Calculated properties

According to PET-OMat-S (machine-learned potential), CoPtNiSi3 [Pmm2] (-3.6% uniaxial strain along [100], other dimensions held) (remark: doubtful: it relaxed to a cell whose proportions differ from the given one's by over 8%) has an energy relative to the unstrained structure of 8.698 meV/atom and an axial stress under uniaxial loading (tensile positive) of -5.642 GPa.
According to r²SCAN+rVV10, Ge$_{2}$ZrF$_{8}$ [C2/m] ([010] axis strained by +1%, remaining dimensions unchanged) has a computed electronic band gap of 4.63 eV.